Computed values

When NaScBi2O6 (R3) (-1.5% biaxial strain in the (0001) plane) is calculated with r2SCAN meta-GGA (remark: without LO-TO splitting), the maximum zone-center phonon frequency (no LO-TO splitting) is 580 cm⁻¹. When MgAs₂ (I4₁22, tetragonal) is calculated with HSE06 hybrid DFT, the calculated lowest direct bandgap is 1.504 eV and the directionally averaged hole effective mass (harmonic mean) is 0.328 m0. We ran r2SCAN meta-GGA on GdIr2Ga2 (I4/mmm) (-2% uniaxial strain along [001]) and found that its minimum optical phonon frequency ω_min at the Γ point (imaginary modes negative) is 86.21 cm⁻¹. We ran HSE06 hybrid DFT on Ga6As5N (P31m) and found that its average electron effective mass is 0.07 m0. We ran vdW-DF3-opt2 on PtCaCN (P4/nmm, tetragonal) and found that its DOS near E_F (about ±0.2 eV) is 0.211 states/eV per atom. When BiIn₂AgS₂ (I4̄m2, tetragonal) is calculated with DFT (PBEsol), the DOS near E_F (about ±0.2 eV) is 0.169 states/eV per atom, the Hill-averaged shear modulus G_H is 11.38 GPa, the Hill-averaged Young's modulus is 31.74 GPa, the C11 is 75.30 GPa, the C12 is 37.66 GPa and the C13 is 43.98 GPa. We ran SevenNet-0 (machine-learned potential) on Al₄MoNbTi₂ (Pmmm, orthorhombic) (remark: doubtful: it relaxed to a cell whose proportions differ from the given one's by over 8%) and found that its formation energy per atom is -0.41 eV atom⁻¹. When CuLi₄NBrCl (Imm2, orthorhombic) is calculated with HISS, the average electron effective mass is 0.48 m0. We ran N12 on ScSr₂SbO₆ (R3̄, rhombohedral) and found that its directionally averaged hole effective mass (harmonic mean) is 2.417 m0. When Ga₄BAs₅ (R3m, rhombohedral) ([112̄0] axis strained uniaxially by -0.5%) is calculated with HSE06 hybrid DFT, the V/N is 21.0 Å^3/atom. We ran PET-OMat-S (machine-learned potential) on AlTlCu₂S₄ (I4̄2m, tetragonal) and found that its Hill-averaged shear modulus G_H is 27.23 GPa, its Hill-averaged Young's modulus is 71.74 GPa, its C11 is 86.77 GPa, its C12 is 55.52 GPa, its C13 is 54.41 GPa and its C33 is 87.47 GPa. We ran r2SCAN meta-GGA on BeCd3S4 (P-43m) and found that its V/N is 22.2 Å^3/atom.